First-principles data

tetragonal In$_{2}$GaAlN$_{4}$ (space group No. 82), neutral $\mathrm{In_{Ga}}$ defect, periodic cell with 32 atoms by GGA-PBEsol -> calculated widest gap near the Fermi level 0.909 eV, calculated gap between filled and empty levels 0.909 eV
rhombohedral NaGaO$_{2}$ (space group No. 166) by PBE0@PBE -> calculated widest gap near the Fermi level 5.653 eV, calculated gap between filled and empty levels 5.653 eV
Ge2Si (space group P3m1) by HSE06 hybrid DFT (remark: doubtful: the k-points may have missed a band edge, or a crossing of bands) -> calculated widest gap near the Fermi level 1.061 eV, calculated gap between filled and empty levels 1.061 eV
orthorhombic RbKNb$_{2}$O$_{6}$ (space group No. 38) by r2SCAN meta-GGA -> calculated widest gap near the Fermi level 1.965 eV, calculated gap between filled and empty levels 1.965 eV